An O atom (bonded to 1 In, 1 Ga and 2 Zn; 2.37 Å from the defect) at an O vacancy (charge 0; the missing O was bonded to 3 In and 1 Zn; nearest metals Zn at 1.6 Å, In at 1.9 Å, In at 2.5 Å, In at 2.9 Å and In at 3.1 Å) in amorphous oxide with a metal composition of In:Ga:Zn = 3:1:2 was studied in r2SCAN (remark: not checked against measurements; a learned potential made the glass; it may ionize in a larger cell; with the core hole its sign may differ), where its initial-state O 1s binding-energy shift (relative to its element's mean in the defect-free film) equals 0.63 eV and its initial-state O 1s binding-energy shift (relative to the same atom without the defect) equals 0.14 eV.

Within r2SCAN, an O atom (bonded to 2 Ga and 1 Zn; 2.96 Å from the defect) at an O vacancy (charge 0; the missing O was bonded to 3 Ga; nearest metals Ga at 1.4 Å, Ga at 1.6 Å, Ga at 3.3 Å, Zn at 3.3 Å and Zn at 3.3 Å) in amorphous In-Ga-Zn oxide (In:Ga:Zn = 1:3:2) (remark: not checked against measurements; a learned potential made the glass; with the core hole its sign may differ) is found to have an initial-state O 1s binding-energy shift (relative to its element's mean in the defect-free film) of -0.29 eV and an initial-state O 1s binding-energy shift (relative to the same atom without the defect) of -0.13 eV.

Within r2SCAN, an O atom (bonded to 2 Ga and 1 Zn; 1.50 Å from the defect) at interstitial H (charge +1; as a hydroxyl; nearest metals Zn at 2.5 Å, Zn at 2.5 Å, In at 2.5 Å, Ga at 2.8 Å and Ga at 2.8 Å) in amorphous In-Ga-Zn oxide (In:Ga:Zn = 4:2:3) (remark: not checked against measurements; a learned potential made the glass; without the cell's charged background, about 0.2 eV higher per unit of positive charge; with the core hole its sign may differ) is found to have an initial-state O 1s binding-energy shift (relative to its element's mean in the defect-free film) of -0.08 eV and an initial-state O 1s binding-energy shift (relative to the same atom without the defect) of 0.32 eV.

An O atom (bonded to 4 In; 3.39 Å from the defect) at interstitial H (charge +1; as a hydroxyl; nearest metals In at 2.5 Å, Ga at 2.7 Å, In at 2.7 Å, In at 2.8 Å and In at 3.1 Å) in amorphous oxide with a metal composition of In:Ga:Zn = 2:1:1 was studied in r2SCAN (remark: not checked against measurements; a learned potential made the glass; without the cell's charged background, about 0.2 eV higher per unit of positive charge; with the core hole its sign may differ), where its initial-state O 1s binding-energy shift (relative to its element's mean in the defect-free film) equals -0.40 eV and its initial-state O 1s binding-energy shift (relative to the same atom without the defect) equals 0.21 eV.

Within r2SCAN, an O atom (neighbours Zn at 1.92 Å (which has 3 O), Zn at 2.02 Å (4 O), Zn at 2.11 Å (4 O), In at 2.12 Å (5 O); 3.0 Å from the defect) at an O vacancy holding one H (charge +1; as H on metal; the missing O was bonded to 1 Ga and 2 Zn; nearest metals Ga at 1.8 Å, Zn at 2.1 Å, Zn at 2.8 Å, In at 3.1 Å and Ga at 3.7 Å) in low-density amorphous InGaZnO₄ (4.75 g/cm³) (remark: not checked against measurements; a learned potential made the glass; without the cell's charged background, about 0.2 eV higher per unit of positive charge; with the core hole its sign may differ) is found to have an initial-state O 1s binding-energy shift (relative to its element's mean in the defect-free film) of 0.48 eV and an initial-state O 1s binding-energy shift (relative to the same atom without the defect) of 0.45 eV.

An O atom (bonded to 1 In and 3 Zn; 2.51 Å from the defect) at interstitial H (charge -1; as H on metal; nearest metals Zn at 1.7 Å, Zn at 1.7 Å, Zn at 1.8 Å, In at 2.9 Å and Zn at 3.3 Å) in amorphous oxide with a metal composition of In:Ga:Zn = 5:1:6 was studied in r2SCAN (remark: not checked against measurements; a learned potential made the glass; usually not the lowest form at this charge; includes a lasting rearrangement of the glass; without the cell's charged background, about 0.2 eV higher per unit of positive charge; with the core hole its sign may differ), where its initial-state O 1s binding-energy shift (relative to its element's mean in the defect-free film) equals -0.29 eV and its initial-state O 1s binding-energy shift (relative to the same atom without the defect) equals -0.41 eV.

An O atom (bonded to 1 In and 3 Zn; 3.30 Å from the defect) at an O vacancy holding one H (charge +1; as H on metal; the missing O was bonded to 4 Zn; nearest metals Zn at 2.1 Å, Zn at 2.3 Å, Zn at 2.4 Å, Zn at 2.6 Å and Zn at 3.3 Å) in amorphous oxide with a metal composition of In:Ga:Zn = 1:1:4 was studied in r2SCAN (remark: not checked against measurements; a learned potential made the glass; includes a lasting rearrangement of the glass; without the cell's charged background, about 0.2 eV higher per unit of positive charge; with the core hole its sign may differ), where its initial-state O 1s binding-energy shift (relative to its element's mean in the defect-free film) equals 0.06 eV and its initial-state O 1s binding-energy shift (relative to the same atom without the defect) equals 0.20 eV.

An O atom (bonded to 3 Ga; 3.40 Å from the defect) at interstitial H (charge -1; as a hydroxyl; nearest metals Ga at 2.6 Å, Ga at 2.6 Å, Ga at 2.7 Å, Ga at 2.8 Å and Ga at 2.8 Å) in amorphous InGaO_x (In/Ga = 1/5) was studied in r2SCAN (remark: not checked against measurements; a learned potential made the glass; metals trap two of the electrons, and in HSE06 such forms are almost never as stable as charge +1; includes a lasting rearrangement of the glass; without the cell's charged background, about 0.2 eV higher per unit of positive charge; with the core hole its sign may differ), where its initial-state O 1s binding-energy shift (relative to its element's mean in the defect-free film) equals 0.11 eV and its initial-state O 1s binding-energy shift (relative to the same atom without the defect) equals 0.01 eV.

Within r2SCAN, an O atom (bonded to 4 In; 3.67 Å from the defect) at an O vacancy (charge +2; the missing O was bonded to 4 In; nearest metals In at 2.1 Å, In at 2.2 Å, In at 2.9 Å, In at 3.0 Å and In at 3.9 Å) in amorphous In2O3 (remark: not checked against measurements; a learned potential made the glass; without the cell's charged background, about 0.2 eV higher per unit of positive charge; with the core hole its sign may differ) is found to have an initial-state O 1s binding-energy shift (relative to its element's mean in the defect-free film) of 0.32 eV and an initial-state O 1s binding-energy shift (relative to the same atom without the defect) of -0.13 eV.

Within r2SCAN, an O atom (bonded to 1 In and 2 Ga; 3.46 Å from the defect) at interstitial H (charge -1; as H on metal; nearest metals Zn at 1.6 Å, Ga at 1.8 Å, Ga at 2.7 Å, Ga at 3.4 Å and Ga at 3.4 Å) in amorphous oxide with a metal composition of In:Ga:Zn = 1:4:1 (remark: not checked against measurements; a learned potential made the glass; usually not the lowest form at this charge; without the cell's charged background, about 0.2 eV higher per unit of positive charge; with the core hole its sign may differ) is found to have an initial-state O 1s binding-energy shift (relative to its element's mean in the defect-free film) of 0.12 eV and an initial-state O 1s binding-energy shift (relative to the same atom without the defect) of -0.13 eV.

Within r2SCAN, an O atom (bonded to 4 Zn; 3.34 Å from the defect) (the higher in shift of 2 such) at an O vacancy (charge 0; the missing O was bonded to 1 In and 3 Zn; nearest metals Zn at 1.7 Å, Zn at 1.8 Å, In at 2.0 Å, Zn at 2.4 Å and In at 3.3 Å) in amorphous In-Zn oxide (In:Zn = 1:3) (remark: not checked against measurements; a learned potential made the glass; with the core hole its sign may differ) is found to have an initial-state O 1s binding-energy shift (relative to its element's mean in the defect-free film) of -0.07 eV and an initial-state O 1s binding-energy shift (relative to the same atom without the defect) of -0.07 eV.

Within r2SCAN, an O atom (neighbours Ga at 1.80 Å (which has 4 O), Ga at 1.81 Å (4 O); 1.99 Å from the defect) at an O vacancy (charge 0; the missing O was bonded to 2 In and 1 Ga; nearest metals In at 1.7 Å, In at 1.7 Å, Ga at 2.6 Å, Ga at 3.1 Å and Ga at 3.3 Å) in amorphous InGaO_x (In/Ga = 2/1) (remark: not checked against measurements; a learned potential made the glass; it may ionize in a larger cell; with the core hole its sign may differ) is found to have an initial-state O 1s binding-energy shift (relative to its element's mean in the defect-free film) of -0.64 eV and an initial-state O 1s binding-energy shift (relative to the same atom without the defect) of -0.77 eV.

Within r2SCAN, an O atom (neighbours Zn at 1.95 Å (which has 4 O), Zn at 2.00 Å (4 O), Zn at 2.04 Å (4 O), Zn at 2.07 Å (4 O)) in amorphous In-Ga-Zn oxide (In:Ga:Zn = 1:1:2) (defect-free, quenched sample 6) (remark: not checked against measurements; a learned potential made the glass) is found to have an initial-state O 1s binding-energy shift (relative to its element's mean in the defect-free film) of 0.25 eV.

An O atom (bonded to 3 In and 1 Zn; 3.04 Å from the defect) at interstitial H (charge +1; as a hydroxyl; nearest metals In at 2.4 Å, In at 2.6 Å, Ga at 2.6 Å, Ga at 2.6 Å and Zn at 2.7 Å) in amorphous oxide with a metal composition of In:Ga:Zn = 3:2:1 was studied in r2SCAN (remark: not checked against measurements; a learned potential made the glass; without the cell's charged background, about 0.2 eV higher per unit of positive charge; with the core hole its sign may differ), where its initial-state O 1s binding-energy shift (relative to its element's mean in the defect-free film) equals -0.07 eV and its initial-state O 1s binding-energy shift (relative to the same atom without the defect) equals 0.22 eV.

An O atom (of a hydroxyl; neighbours Ga at 1.92 Å (which has 5 O), In at 2.21 Å (6 O), In at 2.52 Å (6 O); H at 0.969 Å; 0.97 Å from the defect) at interstitial H (charge +1; as a hydroxyl; nearest metals Ga at 2.4 Å, In at 2.6 Å, Ga at 2.9 Å, In at 3.0 Å and In at 3.2 Å) in amorphous InGaO_x (In/Ga = 1/1) was studied in r2SCAN (remark: not checked against measurements; a learned potential made the glass; without the cell's charged background, about 0.2 eV higher per unit of positive charge; with the core hole its sign may differ), where its initial-state O 1s binding-energy shift (relative to its element's mean in the defect-free film) equals 1.31 eV and its initial-state O 1s binding-energy shift (relative to the same atom without the defect) equals 1.87 eV.

An O atom (neighbours In at 2.11 Å (which has 5 O), In at 2.14 Å (6 O), In at 2.18 Å (6 O), In at 2.31 Å (4 O); 2.59 Å from the defect) at an O vacancy (charge 0; the missing O was bonded to 4 In; nearest metals In at 1.9 Å, In at 2.0 Å, In at 2.6 Å, In at 2.6 Å and In at 3.6 Å) in amorphous oxide with a metal composition of In:Ga:Zn = 3:1:1 was studied in r2SCAN (remark: not checked against measurements; a learned potential made the glass; with the core hole its sign may differ), where its initial-state O 1s binding-energy shift (relative to its element's mean in the defect-free film) equals 0.34 eV and its initial-state O 1s binding-energy shift (relative to the same atom without the defect) equals 0.47 eV.

An O atom (neighbours Ga at 1.94 Å (which has 5 O), Zn at 2.05 Å (4 O), In at 2.21 Å (5 O), In at 2.23 Å (6 O); 2.57 Å from the defect) at an O vacancy (charge +2; the missing O was bonded to 3 In and 1 Zn; nearest metals Zn at 2.1 Å, In at 2.4 Å, In at 2.7 Å, In at 2.8 Å and Ga at 3.2 Å) in amorphous oxide with a metal composition of In:Ga:Zn = 4:1:1 was studied in r2SCAN (remark: not checked against measurements; a learned potential made the glass; includes a lasting rearrangement of the glass; without the cell's charged background, about 0.2 eV higher per unit of positive charge; with the core hole its sign may differ), where its initial-state O 1s binding-energy shift (relative to its element's mean in the defect-free film) equals 0.77 eV and its initial-state O 1s binding-energy shift (relative to the same atom without the defect) equals 0.58 eV.

Within r2SCAN, an O atom (bonded to 1 In and 3 Zn; 3.92 Å from the defect) at interstitial H (charge +1; as a hydroxyl; nearest metals Zn at 2.5 Å, Zn at 2.6 Å, In at 2.6 Å, In at 2.6 Å and Zn at 2.8 Å) in amorphous InZnO_x (In/Zn = 1/2) (remark: not checked against measurements; a learned potential made the glass; without the cell's charged background, about 0.2 eV higher per unit of positive charge; with the core hole its sign may differ) is found to have an initial-state O 1s binding-energy shift (relative to its element's mean in the defect-free film) of 0.59 eV and an initial-state O 1s binding-energy shift (relative to the same atom without the defect) of 0.06 eV.

An O atom (bonded to 2 In and 2 Zn; 3.29 Å from the defect) at an O vacancy (charge 0; the missing O was bonded to 1 Ga and 2 Zn; nearest metals Ga at 1.6 Å, Zn at 1.7 Å, Zn at 1.8 Å, In at 3.0 Å and Ga at 3.4 Å) in amorphous oxide with a metal composition of In:Ga:Zn = 5:1:3 was studied in r2SCAN (remark: not checked against measurements; a learned potential made the glass; with the core hole its sign may differ), where its initial-state O 1s binding-energy shift (relative to its element's mean in the defect-free film) equals -0.05 eV and its initial-state O 1s binding-energy shift (relative to the same atom without the defect) equals -0.05 eV.

An O atom (bonded to 1 In and 3 Zn; 3.92 Å from the defect) at an O vacancy holding one H (charge -1; as H on metal; the missing O was bonded to 3 In and 1 Zn; nearest metals In at 1.7 Å, In at 2.3 Å, In at 2.5 Å, In at 2.5 Å and Zn at 3.5 Å) in amorphous In-Zn oxide (In:Zn = 1:1) was studied in r2SCAN (remark: not checked against measurements; a learned potential made the glass; it may ionize in a larger cell; metals trap two of the electrons, and in HSE06 such forms are almost never as stable as charge +1; without the cell's charged background, about 0.2 eV higher per unit of positive charge; with the core hole its sign may differ), where its initial-state O 1s binding-energy shift (relative to its element's mean in the defect-free film) equals -0.44 eV and its initial-state O 1s binding-energy shift (relative to the same atom without the defect) equals -0.05 eV.

An O atom (bonded to 3 Ga; 2.77 Å from the defect) at interstitial H (charge -1; as a hydroxyl; nearest metals Ga at 2.4 Å, Ga at 2.6 Å, Ga at 2.6 Å, Ga at 2.8 Å and Zn at 2.8 Å) in amorphous GaZnO_x (Ga/Zn = 5/1) was studied in r2SCAN (remark: not checked against measurements; a learned potential made the glass; it may ionize in a larger cell; metals trap two of the electrons, and in HSE06 such forms are almost never as stable as charge +1; includes a lasting rearrangement of the glass; without the cell's charged background, about 0.2 eV higher per unit of positive charge; with the core hole its sign may differ), where its initial-state O 1s binding-energy shift (relative to its element's mean in the defect-free film) equals -0.27 eV and its initial-state O 1s binding-energy shift (relative to the same atom without the defect) equals 0.04 eV.

Within r2SCAN, an O atom (of a hydroxyl; neighbours In at 2.19 Å (which has 6 O), In at 2.29 Å (6 O), In at 2.33 Å (6 O); H at 0.992 Å; 0.99 Å from the defect) at interstitial H (charge +1; as a hydroxyl; nearest metals In at 2.7 Å, In at 2.8 Å, In at 2.8 Å, In at 3.0 Å and In at 3.0 Å) in amorphous In-Ga oxide (In:Ga = 3:1) (remark: not checked against measurements; a learned potential made the glass; includes a lasting rearrangement of the glass; without the cell's charged background, about 0.2 eV higher per unit of positive charge; with the core hole its sign may differ) is found to have an initial-state O 1s binding-energy shift (relative to its element's mean in the defect-free film) of 0.56 eV and an initial-state O 1s binding-energy shift (relative to the same atom without the defect) of 0.58 eV.

An O atom (bonded to 3 In; 3.33 Å from the defect) at interstitial H (charge -1; as a hydroxyl; nearest metals Zn at 2.6 Å, In at 2.7 Å, In at 2.7 Å, Zn at 2.9 Å and In at 2.9 Å) in amorphous oxide with a metal composition of In:Ga:Zn = 2:1:2 was studied in r2SCAN (remark: not checked against measurements; a learned potential made the glass; it may ionize in a larger cell; metals trap two of the electrons, and in HSE06 such forms are almost never as stable as charge +1; without the cell's charged background, about 0.2 eV higher per unit of positive charge; with the core hole its sign may differ), where its initial-state O 1s binding-energy shift (relative to its element's mean in the defect-free film) equals -0.12 eV and its initial-state O 1s binding-energy shift (relative to the same atom without the defect) equals 0.18 eV.

Within r2SCAN, an O atom (bonded to 3 Ga; 3.62 Å from the defect) at an O vacancy holding one H (charge -1; as H on metal; the missing O was bonded to 4 Ga; nearest metals Ga at 1.2 Å, Ga at 1.5 Å, Ga at 3.2 Å, Ga at 3.4 Å and Ga at 3.4 Å) in a-Ga₂O₃ (remark: not checked against measurements; a learned potential made the glass; metals trap two of the electrons, and in HSE06 such forms are almost never as stable as charge +1; without the cell's charged background, about 0.2 eV higher per unit of positive charge; with the core hole its sign may differ) is found to have an initial-state O 1s binding-energy shift (relative to its element's mean in the defect-free film) of 0.17 eV and an initial-state O 1s binding-energy shift (relative to the same atom without the defect) of -0.13 eV.

Within PBEsol on HSE06 geometries, the model's only O atom bonded to two Si, one Hf and one Zr in the amorphous SiO2 in a stack of o-phase Hf₀.₅Zr₀.₅O₂(100) on an amorphous SiO₂ layer (remark: atoms' shifts narrowly missed their lab check; one small model of the interface; the alloy is an ordered stand-in; includes this model's interface dipole) is found to have an initial-state O 1s binding-energy shift (relative to the mean line inside the orthorhombic Hf0.5Zr0.5O2) of 1.43 eV.